First-principles data

Crystal	Functional	Remark	Thermochemical threshold energy at 0 K [eV]
the gas-phase dissociative electron attachment e⁻ + GeCl3(OAc) → GeCl2(OAc)⁻ + Cl	B2GP-PLYP-D3(BJ)//ωB97X-D3(BJ)	not checked against measurements	0.07
gas-phase dissociative ionization e⁻ + AlMe2(SMe) → AlMe2 + SMe⁺ + 2 e⁻	ωB97M-V//ωB97X-D3(BJ)	not checked against measurements	13.20
the gas-phase dissociative ionization e⁻ + SnF3Cl → SnF3 + Cl⁺ + 2 e⁻	PBE0-D3(BJ)//ωB97X-D3(BJ)	not checked against measurements	16.46
gas-phase ion-pair formation e⁻ + RhCp(CO)2 → RhCp(CO)⁻ + CO⁺ + e⁻	B2GP-PLYP-D3(BJ)//ωB97X-D3(BJ)	not checked against measurements	14.92
the gas-phase dissociative ionization e⁻ + Al(OEt)2 → Al(OEt)⁺ + OEt + 2 e⁻	CCSD(T)//ωB97X-D3(BJ)	not checked against measurements; a structure keeps a stray imaginary mode	11.38
gas-phase dissociative electron attachment e⁻ + GeMeCl → GeCl⁻ + CH3	B2GP-PLYP-D3(BJ)//ωB97X-D3(BJ)	not checked against measurements	1.43
gas-phase dissociative electron attachment e⁻ + SiCpCl → SiCp + Cl⁻	CCSD(T)//ωB97X-D3(BJ)	not checked against measurements	0.96
gas-phase dissociative ionization e⁻ + Mo(allyl)(CO)2 → Mo(allyl)(CO)⁺ + CO + 2 e⁻	B2GP-PLYP-D3(BJ)//ωB97X-D3(BJ)	not checked against measurements; a ground state's spin is unsure	8.59
ionizing electron–TaCl4(OAc) collision in the gas phase that yields the TaCl4 cation, a neutral OAc fragment and 2 free electrons	ωB97M-V//ωB97X-D3(BJ)	not checked against measurements	11.57
non-resonant production of the fragment ion pair Os⁺ + OH⁻ by electron impact on gaseous Os(OH)	B2GP-PLYP-D3(BJ)//ωB97X-D3(BJ)	not checked against measurements; includes a large, rough spin-orbit shift	10.29
gas-phase dissociative ionization e⁻ + BCl2(NEtMe) → BCl(NEtMe)⁺ + Cl + 2 e⁻	B2GP-PLYP-D3(BJ)//ωB97X-D3(BJ)	not checked against measurements	11.29
gas-phase dissociative electron attachment e⁻ + BF3(SMe2) → BF2(SMe2)⁻ (as loosely held pieces) + F	ωB97M-V//ωB97X-D3(BJ)	not checked against measurements	6.21